Relaxed structures from a DFT study of these cases:
- bis(N,N'-diisopropylacetamidinato)manganese adsorbed on bare TiN(100)
- the reaction Mn(iPr-amd)2 → Mn(iPr-amd)* + iPr-amd* (Mn(iPr-amd)2 = bis(N,N'-diisopropylacetamidinato)manganese) on bare TiN(100)

They can include metastable forms and reference structures, such as a clean host or a free molecule. Learned potentials proposed many of the starting structures, and made any amorphous part.

A slab (C16H34MnN84Ti80, net moment 4.9 μB), relaxed in r2SCAN+rVV10 with the first 80 atoms held:
215
Lattice="13.3585 0 0 0 13.3585 0 0 0 30" pbc="T T F"
N 0 0 6
N 6.679 0 6
Ti 4.676 0.668 6
Ti 11.355 0.668 6
N 2.672 1.336 6
N 9.351 1.336 6
Ti 0.668 2.004 6
Ti 7.347 2.004 6
N 5.343 2.672 6
N 12.023 2.672 6
Ti 3.34 3.34 6
Ti 10.019 3.34 6
N 1.336 4.008 6
N 8.015 4.008 6
Ti 6.011 4.676 6
Ti 12.691 4.676 6
N 4.008 5.343 6
N 10.687 5.343 6
Ti 2.004 6.011 6
Ti 8.683 6.011 6
N 0 6.679 6
N 6.679 6.679 6
Ti 4.676 7.347 6
Ti 11.355 7.347 6
N 2.672 8.015 6
N 9.351 8.015 6
Ti 0.668 8.683 6
Ti 7.347 8.683 6
N 5.343 9.351 6
N 12.023 9.351 6
Ti 3.34 10.019 6
Ti 10.019 10.019 6
N 1.336 10.687 6
N 8.015 10.687 6
Ti 6.011 11.355 6
Ti 12.691 11.355 6
N 4.008 12.023 6
N 10.687 12.023 6
Ti 2.004 12.691 6
Ti 8.683 12.691 6
Ti 0 0 8.112
Ti 6.679 0 8.112
N 4.676 0.668 8.112
N 11.355 0.668 8.112
Ti 2.672 1.336 8.112
Ti 9.351 1.336 8.112
N 0.668 2.004 8.112
N 7.347 2.004 8.112
Ti 5.343 2.672 8.112
Ti 12.023 2.672 8.112
N 3.34 3.34 8.112
N 10.019 3.34 8.112
Ti 1.336 4.008 8.112
Ti 8.015 4.008 8.112
N 6.011 4.676 8.112
N 12.691 4.676 8.112
Ti 4.008 5.343 8.112
Ti 10.687 5.343 8.112
N 2.004 6.011 8.112
N 8.683 6.011 8.112
Ti 0 6.679 8.112
Ti 6.679 6.679 8.112
N 4.676 7.347 8.112
N 11.355 7.347 8.112
Ti 2.672 8.015 8.112
Ti 9.351 8.015 8.112
N 0.668 8.683 8.112
N 7.347 8.683 8.112
Ti 5.343 9.351 8.112
Ti 12.023 9.351 8.112
N 3.34 10.019 8.112
N 10.019 10.019 8.112
Ti 1.336 10.687 8.112
Ti 8.015 10.687 8.112
N 6.011 11.355 8.112
N 12.691 11.355 8.112
Ti 4.008 12.023 8.112
Ti 10.687 12.023 8.112
N 2.004 12.691 8.112
N 8.683 12.691 8.112
N 0 0 10.23
N 6.68 0 10.239
Ti 4.675 0.671 10.226
Ti 11.361 0.668 10.232
N 2.672 1.337 10.232
N 9.352 1.336 10.241
Ti 0.666 1.998 10.229
Ti 7.345 2.005 10.227
N 5.344 2.672 10.236
N 12.024 2.674 10.238
Ti 3.34 3.336 10.228
Ti 10.02 3.341 10.227
N 1.336 4.008 10.247
N 8.016 4.007 10.24
Ti 6.012 4.674 10.226
Ti 12.691 4.681 10.235
N 4.006 5.343 10.24
N 10.687 5.343 10.239
Ti 2 6.019 10.234
Ti 8.685 6.011 10.227
N 0 6.679 10.235
N 6.679 6.679 10.241
Ti 4.671 7.349 10.228
Ti 11.359 7.343 10.23
N 2.672 8.015 10.236
N 9.352 8.014 10.241
Ti 0.671 8.676 10.229
Ti 7.346 8.683 10.225
N 5.343 9.351 10.239
N 12.023 9.352 10.238
Ti 3.338 10.013 10.23
Ti 10.016 10.018 10.223
N 1.336 10.687 10.24
N 8.015 10.686 10.238
Ti 6.014 11.354 10.224
Ti 12.692 11.361 10.23
N 4.007 12.022 10.241
N 10.687 12.023 10.239
Ti 2.001 12.699 10.23
Ti 8.684 12.69 10.224
Ti 0.001 0.005 12.242
Ti 2.678 1.339 12.236
Ti 9.349 1.336 12.236
Ti 5.344 2.67 12.238
Ti 12.021 2.677 12.239
Ti 1.336 4.002 12.245
Ti 8.013 4.007 12.236
Ti 4.01 5.341 12.233
Ti 10.685 5.342 12.24
Ti -0.001 6.684 12.249
Ti 6.678 6.679 12.238
Ti 2.674 8.014 12.249
Ti 9.351 8.015 12.237
Ti 5.344 9.351 12.236
Ti 12.019 9.355 12.231
Ti 1.335 10.688 12.231
Ti 8.015 10.686 12.235
Ti 4.011 12.02 12.235
Ti 10.685 12.021 12.234
Ti 6.681 13.357 12.235
N 4.68 0.665 12.381
N 11.351 0.669 12.389
N 0.669 2.006 12.376
N 7.348 2.002 12.395
N 3.339 3.34 12.377
N 10.016 3.34 12.386
N 6.011 4.675 12.393
N 12.69 4.674 12.39
N 2.006 6.006 12.381
N 8.682 6.011 12.393
N 4.678 7.345 12.389
N 11.352 7.351 12.39
N 0.667 8.691 12.371
N 7.347 8.682 12.391
N 3.341 10.022 12.393
N 10.018 10.019 12.391
N 6.012 11.354 12.392
N 12.69 11.354 12.396
N 2.008 12.687 12.384
N 8.683 12.69 12.391
H 2.94 0.856 14.579
H 2.729 6.995 14.65
H 0.98 13.321 14.62
H 12.614 0.479 14.657
H 0.177 6.395 14.671
H 11.46 2.211 14.771
H 4.16 3.03 14.826
H 13.236 8.159 14.78
H 11.607 4.691 14.932
H 2.343 8.733 14.876
C 0.198 0.445 15.214
H 5.162 1.635 15.309
C 0.052 7.249 15.356
C 2.52 7.778 15.388
H 10.03 4.083 15.493
C 3.026 1.349 15.571
C 4.274 2.223 15.555
C 0.612 1.821 15.65
C 11.678 2.692 15.746
C 11.102 4.102 15.703
N 1.882 2.198 15.812
N 13.108 2.791 15.948
H 12.531 7.031 15.964
H 3.411 7.886 16.009
H 0.021 13.167 16.086
C 1.305 7.36 16.218
H 4.07 12.983 16.37
H 4.42 2.677 16.54
C 3.186 0.226 16.598
Mn 1.313 4.041 16.589
H 2.321 12.922 16.616
H 9.902 1.833 16.655
H 11.263 4.598 16.665
H 11.35 0.839 16.85
C 10.981 1.865 16.826
N 1.531 6.083 16.856
H 1.121 8.139 16.971
H 3.307 0.657 17.595
H 11.163 2.315 17.806
C 1.801 5.939 18.155
N 1.836 4.668 18.537
H 2.688 7.843 18.602
C 2.029 7.11 19.069
H 3.5 2.721 19.266
H 1.083 7.611 19.287
H 1.83 2.154 19.368
C 2.579 2.79 19.848
C 2.081 4.229 19.893
H 2.467 6.798 20.014
H 0.022 3.734 20.301
H 2.869 4.84 20.361
C 0.817 4.337 20.747
H 0.467 5.369 20.803
H 2.769 2.406 20.851
H 0.995 3.979 21.764

A slab (C16H34MnN84Ti80, net moment 3.9 μB), relaxed in r2SCAN+rVV10 with the first 80 atoms held:
215
Lattice="13.3585 0 0 0 13.3585 0 0 0 30" pbc="T T F"
N 0 0 6
N 6.679 0 6
Ti 4.676 0.668 6
Ti 11.355 0.668 6
N 2.672 1.336 6
N 9.351 1.336 6
Ti 0.668 2.004 6
Ti 7.347 2.004 6
N 5.343 2.672 6
N 12.023 2.672 6
Ti 3.34 3.34 6
Ti 10.019 3.34 6
N 1.336 4.008 6
N 8.015 4.008 6
Ti 6.011 4.676 6
Ti 12.691 4.676 6
N 4.008 5.343 6
N 10.687 5.343 6
Ti 2.004 6.011 6
Ti 8.683 6.011 6
N 0 6.679 6
N 6.679 6.679 6
Ti 4.676 7.347 6
Ti 11.355 7.347 6
N 2.672 8.015 6
N 9.351 8.015 6
Ti 0.668 8.683 6
Ti 7.347 8.683 6
N 5.343 9.351 6
N 12.023 9.351 6
Ti 3.34 10.019 6
Ti 10.019 10.019 6
N 1.336 10.687 6
N 8.015 10.687 6
Ti 6.011 11.355 6
Ti 12.691 11.355 6
N 4.008 12.023 6
N 10.687 12.023 6
Ti 2.004 12.691 6
Ti 8.683 12.691 6
Ti 0 0 8.112
Ti 6.679 0 8.112
N 4.676 0.668 8.112
N 11.355 0.668 8.112
Ti 2.672 1.336 8.112
Ti 9.351 1.336 8.112
N 0.668 2.004 8.112
N 7.347 2.004 8.112
Ti 5.343 2.672 8.112
Ti 12.023 2.672 8.112
N 3.34 3.34 8.112
N 10.019 3.34 8.112
Ti 1.336 4.008 8.112
Ti 8.015 4.008 8.112
N 6.011 4.676 8.112
N 12.691 4.676 8.112
Ti 4.008 5.343 8.112
Ti 10.687 5.343 8.112
N 2.004 6.011 8.112
N 8.683 6.011 8.112
Ti 0 6.679 8.112
Ti 6.679 6.679 8.112
N 4.676 7.347 8.112
N 11.355 7.347 8.112
Ti 2.672 8.015 8.112
Ti 9.351 8.015 8.112
N 0.668 8.683 8.112
N 7.347 8.683 8.112
Ti 5.343 9.351 8.112
Ti 12.023 9.351 8.112
N 3.34 10.019 8.112
N 10.019 10.019 8.112
Ti 1.336 10.687 8.112
Ti 8.015 10.687 8.112
N 6.011 11.355 8.112
N 12.691 11.355 8.112
Ti 4.008 12.023 8.112
Ti 10.687 12.023 8.112
N 2.004 12.691 8.112
N 8.683 12.691 8.112
N 6.681 0.005 10.238
N 13.354 0.002 10.239
Ti 4.673 0.666 10.224
Ti 11.328 0.679 10.228
N 2.674 1.336 10.234
Ti 0.676 1.998 10.228
Ti 7.377 2.021 10.232
N 5.349 2.671 10.238
N 12.017 2.674 10.237
Ti 3.334 3.341 10.225
Ti 9.983 3.326 10.234
N 1.333 4.007 10.237
Ti 6.04 4.668 10.234
Ti 12.691 4.675 10.227
N 4.013 5.341 10.238
N 10.686 5.338 10.24
Ti 2 6.012 10.225
Ti 8.676 5.984 10.232
N 6.681 6.676 10.236
N 13.356 6.679 10.238
Ti 4.676 7.346 10.227
Ti 11.355 7.353 10.225
N 2.672 8.016 10.239
N 9.35 8.009 10.236
Ti 0.667 8.682 10.226
Ti 7.349 8.677 10.227
N 5.344 9.347 10.238
N 12.023 9.354 10.238
Ti 3.341 10.022 10.23
Ti 10.02 10.022 10.225
N 1.336 10.688 10.24
N 8.017 10.692 10.241
Ti 6.009 11.348 10.224
Ti 12.691 11.358 10.228
N 4.01 12.021 10.234
N 10.686 12.026 10.238
Ti 2.012 12.692 10.234
Ti 8.691 12.714 10.231
N 9.349 1.337 10.262
N 8.014 4.007 10.268
Ti 0.004 -0.001 12.23
Ti 2.673 1.336 12.241
Ti 5.344 2.676 12.226
Ti 12.028 2.672 12.224
Ti 1.334 4.008 12.234
Ti 4.002 5.344 12.229
Ti 10.687 5.347 12.23
Ti 0 6.68 12.236
Ti 6.683 6.675 12.232
Ti 2.673 8.015 12.236
Ti 9.357 8.021 12.227
Ti 5.344 9.348 12.235
Ti 12.023 9.353 12.236
Ti 1.336 10.687 12.237
Ti 8.014 10.681 12.232
Ti 4.009 12.023 12.24
Ti 10.682 12.028 12.232
Ti 6.685 13.353 12.225
N 4.678 0.669 12.348
N 11.36 0.668 12.345
N 7.323 1.992 12.346
N 10.04 3.355 12.341
Ti 9.334 1.366 12.428
N 0.665 2.004 12.394
N 3.34 3.343 12.382
N 6.006 4.671 12.371
N 12.693 4.678 12.392
N 2.004 6.012 12.391
N 8.689 6.012 12.353
N 4.676 7.344 12.391
N 11.354 7.349 12.393
N 0.668 8.684 12.392
N 7.35 8.68 12.393
N 3.341 10.016 12.394
N 10.018 10.02 12.391
N 6.015 11.351 12.377
N 12.689 11.359 12.396
N 2.005 12.69 12.398
N 8.677 12.685 12.385
Ti 8.02 3.991 12.463
H 5.301 12.831 14.503
N 9.308 1.613 14.6
H 3.905 1.851 14.554
H 9.984 13.056 14.635
H 12.02 1.527 14.704
N 8.177 3.722 14.662
H 5.921 5.393 14.682
H 8.024 6.771 14.694
H 2.516 0.888 15.129
H 3.777 12.095 15.057
C 9.19 2.878 15.224
H 11.118 3.797 15.189
H 9.55 6.043 15.176
H 12.17 13.215 15.23
C 10.121 0.569 15.287
C 11.643 0.797 15.419
C 3.421 1.426 15.438
C 4.701 12.59 15.382
C 8.501 6.152 15.458
C 7.792 4.803 15.62
C 6.282 5.024 15.644
Mn 7.462 1.983 15.736
C 10.362 3.495 15.933
H 5.743 4.098 15.869
H 5.273 11.884 15.987
H 3.122 2.262 16.074
C 4.398 0.503 16.167
H 11.924 1.129 16.42
H 6.029 5.759 16.413
H 8.454 6.704 16.402
N 5.643 1.192 16.472
H 10.083 4.383 16.494
C 9.562 0.158 16.649
H 10.842 2.807 16.623
H 8.046 4.43 16.618
H 8.521 13.181 16.572
H 3.913 0.186 17.096
H 10.145 12.688 17.061
H 9.604 0.985 17.361
C 5.887 1.636 17.708
N 7.066 2.227 17.852
H 3.898 1.836 18.495
H 9.543 3.098 18.504
H 8.451 4.485 18.585
C 4.878 1.485 18.821
H 4.769 0.437 19.109
C 8.731 3.552 19.074
C 7.551 2.598 19.175
H 8.778 0.844 19.495
H 5.166 2.046 19.705
H 6.764 3.13 19.73
C 7.954 1.365 19.989
H 7.127 0.661 20.086
H 9.107 3.791 20.071
H 8.28 1.649 20.993

A slab (C16H34MnN84Ti80, net moment 4.9 μB), relaxed in r2SCAN+rVV10 with the first 80 atoms held:
215
Lattice="13.3585 0 0 0 13.3585 0 0 0 30" pbc="T T F"
N 0 0 6
N 6.679 0 6
Ti 4.676 0.668 6
Ti 11.355 0.668 6
N 2.672 1.336 6
N 9.351 1.336 6
Ti 0.668 2.004 6
Ti 7.347 2.004 6
N 5.343 2.672 6
N 12.023 2.672 6
Ti 3.34 3.34 6
Ti 10.019 3.34 6
N 1.336 4.008 6
N 8.015 4.008 6
Ti 6.011 4.676 6
Ti 12.691 4.676 6
N 4.008 5.343 6
N 10.687 5.343 6
Ti 2.004 6.011 6
Ti 8.683 6.011 6
N 0 6.679 6
N 6.679 6.679 6
Ti 4.676 7.347 6
Ti 11.355 7.347 6
N 2.672 8.015 6
N 9.351 8.015 6
Ti 0.668 8.683 6
Ti 7.347 8.683 6
N 5.343 9.351 6
N 12.023 9.351 6
Ti 3.34 10.019 6
Ti 10.019 10.019 6
N 1.336 10.687 6
N 8.015 10.687 6
Ti 6.011 11.355 6
Ti 12.691 11.355 6
N 4.008 12.023 6
N 10.687 12.023 6
Ti 2.004 12.691 6
Ti 8.683 12.691 6
Ti 0 0 8.112
Ti 6.679 0 8.112
N 4.676 0.668 8.112
N 11.355 0.668 8.112
Ti 2.672 1.336 8.112
Ti 9.351 1.336 8.112
N 0.668 2.004 8.112
N 7.347 2.004 8.112
Ti 5.343 2.672 8.112
Ti 12.023 2.672 8.112
N 3.34 3.34 8.112
N 10.019 3.34 8.112
Ti 1.336 4.008 8.112
Ti 8.015 4.008 8.112
N 6.011 4.676 8.112
N 12.691 4.676 8.112
Ti 4.008 5.343 8.112
Ti 10.687 5.343 8.112
N 2.004 6.011 8.112
N 8.683 6.011 8.112
Ti 0 6.679 8.112
Ti 6.679 6.679 8.112
N 4.676 7.347 8.112
N 11.355 7.347 8.112
Ti 2.672 8.015 8.112
Ti 9.351 8.015 8.112
N 0.668 8.683 8.112
N 7.347 8.683 8.112
Ti 5.343 9.351 8.112
Ti 12.023 9.351 8.112
N 3.34 10.019 8.112
N 10.019 10.019 8.112
Ti 1.336 10.687 8.112
Ti 8.015 10.687 8.112
N 6.011 11.355 8.112
N 12.691 11.355 8.112
Ti 4.008 12.023 8.112
Ti 10.687 12.023 8.112
N 2.004 12.691 8.112
N 8.683 12.691 8.112
N 6.679 0 10.239
Ti 4.673 0.667 10.226
Ti 11.369 0.662 10.231
N 2.671 1.335 10.243
N 9.354 1.335 10.237
Ti 0.667 1.989 10.242
Ti 7.346 2.005 10.224
N 5.342 2.672 10.238
N 12.024 2.672 10.242
Ti 3.339 3.341 10.227
Ti 10.018 3.338 10.226
N 1.335 4.003 10.235
N 8.015 4.007 10.239
Ti 6.012 4.675 10.227
Ti 12.693 4.677 10.224
N 4.009 5.344 10.236
N 10.686 5.341 10.238
Ti 2.004 6.013 10.222
Ti 8.682 6.011 10.225
N 0 6.681 10.236
N 6.679 6.68 10.239
Ti 4.676 7.347 10.228
Ti 11.354 7.343 10.224
N 2.672 8.018 10.239
N 9.351 8.015 10.239
Ti 0.667 8.685 10.233
Ti 7.348 8.683 10.223
N 5.343 9.351 10.241
N 12.023 9.354 10.239
Ti 3.337 10.023 10.231
Ti 10.019 10.019 10.227
N 1.335 10.688 10.231
N 8.017 10.687 10.239
Ti 6.014 11.353 10.224
Ti 12.699 11.369 10.237
N 4.005 12.024 10.236
N 10.688 12.022 10.234
Ti 1.988 12.693 10.238
Ti 8.684 12.692 10.225
N 0 0.002 10.257
Ti 6.683 0 12.233
Ti 2.669 1.334 12.246
Ti 9.348 1.335 12.231
Ti 5.346 2.672 12.232
Ti 12.022 2.677 12.235
Ti 1.338 4.009 12.23
Ti 8.016 4.006 12.236
Ti 4.008 5.344 12.233
Ti 10.685 5.345 12.234
Ti 0.002 6.678 12.237
Ti 6.679 6.679 12.236
Ti 2.673 8.014 12.232
Ti 9.349 8.015 12.235
Ti 12.017 9.342 12.229
Ti 5.344 9.351 12.237
Ti 1.337 10.685 12.237
Ti 8.015 10.686 12.236
Ti 4.015 12.026 12.23
Ti 10.683 12.021 12.232
Ti 13.357 0.016 12.33
N 4.678 0.667 12.378
N 11.348 0.67 12.359
N 0.671 2.015 12.414
N 7.347 2.004 12.393
N 3.345 3.339 12.383
N 10.019 3.339 12.395
N 6.012 4.676 12.391
N 12.688 4.676 12.373
N 2.004 6.012 12.372
N 8.682 6.011 12.391
N 4.675 7.347 12.395
N 11.353 7.346 12.393
N 0.667 8.68 12.398
N 7.347 8.683 12.392
N 3.343 10.019 12.395
N 10.019 10.016 12.393
N 12.687 11.347 12.367
N 6.014 11.356 12.394
N 2.012 12.689 12.371
N 8.684 12.691 12.394
H 11.56 12.176 14.458
H 0.414 10.752 14.556
H 2.56 4.236 14.673
H 13.357 5.242 14.662
H 2.199 10.944 14.697
H 11.028 1.273 14.756
H 3.755 12.513 14.809
H 4.088 1.644 14.859
N 13.248 13.331 14.997
C 1.227 11.191 15.141
H 3.045 5.855 15.211
H 0.702 6.777 15.234
C 1.063 12.68 15.233
C 11.932 12.752 15.325
N 2.05 0.143 15.532
C 0.315 5.801 15.548
C 10.981 0.558 15.58
C 2.683 4.879 15.551
H 9.95 0.205 15.673
C 4.279 1.019 15.735
C 3.44 13.108 15.689
H 5.345 0.787 15.763
Mn 0.733 1.735 15.904
H 1.207 10.724 16.127
H 3.447 4.416 16.181
H 12.786 5.961 16.165
C 1.37 5.005 16.315
H 12.333 10.827 16.305
H 11.258 1.072 16.505
C 11.901 11.802 16.522
H 4.02 1.595 16.629
N 0.888 3.671 16.63
H 10.865 11.638 16.826
H 3.16 11.33 16.939
C 3.697 12.277 16.945
H 4.763 12.056 17.034
H 1.595 5.547 17.241
H 12.434 12.238 17.369
H 3.387 12.841 17.827
C 0.529 3.314 17.866
N 0.286 2.018 18.001
H 0.101 5.282 18.617
H 0.644 12.822 18.613
H 11.513 0.425 18.712
C 0.409 4.309 18.993
C 13.353 1.417 19.29
H 11.281 2.058 19.333
C 0.821 0.144 19.448
H 1.886 0.382 19.459
C 11.86 1.141 19.459
H 1.364 4.437 19.51
H 13.034 3.98 19.725
H 0.302 2.092 20.098
H 11.646 0.73 20.449
H 0.572 12.983 20.376

A slab (C16H34MnN84Ti80, net moment 5 μB), relaxed in r2SCAN+rVV10 with the first 80 atoms held:
215
Lattice="13.3585 0 0 0 13.3585 0 0 0 30" pbc="T T F"
N 0 0 6
N 6.679 0 6
Ti 4.676 0.668 6
Ti 11.355 0.668 6
N 2.672 1.336 6
N 9.351 1.336 6
Ti 0.668 2.004 6
Ti 7.347 2.004 6
N 5.343 2.672 6
N 12.023 2.672 6
Ti 3.34 3.34 6
Ti 10.019 3.34 6
N 1.336 4.008 6
N 8.015 4.008 6
Ti 6.011 4.676 6
Ti 12.691 4.676 6
N 4.008 5.343 6
N 10.687 5.343 6
Ti 2.004 6.011 6
Ti 8.683 6.011 6
N 0 6.679 6
N 6.679 6.679 6
Ti 4.676 7.347 6
Ti 11.355 7.347 6
N 2.672 8.015 6
N 9.351 8.015 6
Ti 0.668 8.683 6
Ti 7.347 8.683 6
N 5.343 9.351 6
N 12.023 9.351 6
Ti 3.34 10.019 6
Ti 10.019 10.019 6
N 1.336 10.687 6
N 8.015 10.687 6
Ti 6.011 11.355 6
Ti 12.691 11.355 6
N 4.008 12.023 6
N 10.687 12.023 6
Ti 2.004 12.691 6
Ti 8.683 12.691 6
Ti 0 0 8.112
Ti 6.679 0 8.112
N 4.676 0.668 8.112
N 11.355 0.668 8.112
Ti 2.672 1.336 8.112
Ti 9.351 1.336 8.112
N 0.668 2.004 8.112
N 7.347 2.004 8.112
Ti 5.343 2.672 8.112
Ti 12.023 2.672 8.112
N 3.34 3.34 8.112
N 10.019 3.34 8.112
Ti 1.336 4.008 8.112
Ti 8.015 4.008 8.112
N 6.011 4.676 8.112
N 12.691 4.676 8.112
Ti 4.008 5.343 8.112
Ti 10.687 5.343 8.112
N 2.004 6.011 8.112
N 8.683 6.011 8.112
Ti 0 6.679 8.112
Ti 6.679 6.679 8.112
N 4.676 7.347 8.112
N 11.355 7.347 8.112
Ti 2.672 8.015 8.112
Ti 9.351 8.015 8.112
N 0.668 8.683 8.112
N 7.347 8.683 8.112
Ti 5.343 9.351 8.112
Ti 12.023 9.351 8.112
N 3.34 10.019 8.112
N 10.019 10.019 8.112
Ti 1.336 10.687 8.112
Ti 8.015 10.687 8.112
N 6.011 11.355 8.112
N 12.691 11.355 8.112
Ti 4.008 12.023 8.112
Ti 10.687 12.023 8.112
N 2.004 12.691 8.112
N 8.683 12.691 8.112
N 0.001 0.002 10.25
N 6.68 0 10.24
Ti 4.672 0.67 10.226
Ti 11.356 0.661 10.232
N 2.67 1.335 10.241
N 9.352 1.337 10.239
Ti 0.672 2.007 10.239
Ti 7.347 2.004 10.224
N 5.342 2.673 10.24
N 12.023 2.669 10.241
Ti 3.334 3.34 10.232
Ti 10.019 3.341 10.226
N 1.336 4.007 10.235
N 8.015 4.007 10.239
Ti 6.012 4.675 10.226
Ti 12.697 4.673 10.225
N 4.008 5.344 10.239
N 10.688 5.343 10.238
Ti 2.002 6.004 10.228
Ti 8.681 6.011 10.224
N 0 6.682 10.237
N 6.679 6.679 10.239
Ti 4.677 7.349 10.225
Ti 11.352 7.345 10.225
N 2.673 8.014 10.239
N 9.352 8.016 10.241
Ti 0.671 8.689 10.229
Ti 7.35 8.682 10.224
N 5.345 9.352 10.24
N 12.022 9.35 10.238
Ti 3.339 10.023 10.225
Ti 10.02 10.025 10.23
N 1.336 10.688 10.231
N 8.016 10.687 10.239
Ti 6.013 11.355 10.226
Ti 12.691 11.356 10.231
N 4.009 12.024 10.236
N 10.688 12.022 10.234
Ti 2 12.687 10.232
Ti 8.688 12.69 10.227
Ti 6.681 0.001 12.234
Ti 2.67 1.334 12.242
Ti 9.347 1.339 12.234
Ti 5.344 2.671 12.236
Ti 12.021 2.671 12.235
Ti 8.016 4.009 12.236
Ti 4.011 5.343 12.235
Ti 10.688 5.344 12.235
Ti 6.68 6.68 12.236
Ti 13.356 6.682 12.229
Ti 2.674 8.013 12.231
Ti 9.351 8.014 12.237
Ti 12.02 9.35 12.232
Ti 5.346 9.351 12.235
Ti 1.343 10.683 12.237
Ti 8.014 10.687 12.236
Ti 4.014 12.028 12.233
Ti 10.682 12.025 12.245
Ti 1.334 4.011 12.252
Ti 0 13.351 12.262
N 4.678 0.668 12.379
N 11.353 0.673 12.38
N 0.666 2.001 12.398
N 7.347 2.005 12.393
N 3.343 3.34 12.392
N 10.019 3.341 12.394
N 6.012 4.676 12.391
N 12.688 4.679 12.37
N 2.006 6.018 12.382
N 8.683 6.012 12.391
N 4.677 7.347 12.391
N 11.355 7.346 12.393
N 0.668 8.681 12.393
N 7.347 8.683 12.391
N 3.346 10.017 12.383
N 10.019 10.017 12.395
N 6.013 11.356 12.394
N 12.692 11.353 12.37
N 2.008 12.688 12.383
N 8.68 12.693 12.387
H 10.885 12.835 14.512
H 0.998 3.463 14.579
H 0.864 10.202 14.652
H 2.555 10.78 14.738
H 1.368 5.212 14.784
H 12.292 10.754 14.806
H 3.651 12.581 14.836
H 3.415 1.718 14.894
H 11.824 4.116 15.038
H 9.991 11.434 15.191
C 1.257 4.255 15.299
H 12.306 5.794 15.331
C 1.594 10.754 15.255
C 10.794 12.154 15.367
H 4.967 1.174 15.548
C 12.119 11.458 15.635
C 1.111 12.132 15.591
N 13.171 12.46 15.643
C 3.887 1.158 15.708
H 2.219 3.981 15.738
C 12.196 4.81 15.798
C 3.359 13.09 15.776
N 1.918 13.146 15.878
H 1.738 10.162 16.163
H 10.511 12.784 16.217
C 0.164 4.303 16.363
Mn 0.289 0.963 16.482
H 3.658 1.681 16.642
H 11.442 4.881 16.585
H 5.092 12.344 16.848
N 0.021 2.973 16.915
H 11.257 9.908 16.882
C 12.046 10.662 16.937
C 4.004 12.343 16.943
H 3.669 11.306 16.992
H 0.499 5.006 17.138
H 12.986 10.152 17.153
H 11.825 11.33 17.773
H 3.736 12.831 17.883
C 13.153 2.718 18.205
N 13.205 1.423 18.493
H 12.619 4.731 18.776
C 12.888 3.782 19.234
H 0.218 12.272 19.237
H 11.152 13.165 19.156
C 12.906 0.884 19.802
H 10.798 1.423 19.764
C 11.42 0.539 19.92
H 12.078 3.478 19.897
H 0.414 3.94 19.856
C 0.411 13.006 20.025
H 1.47 13.265 19.988
H 13.156 1.614 20.585
H 11.184 0.118 20.901
H 0.196 12.541 20.989
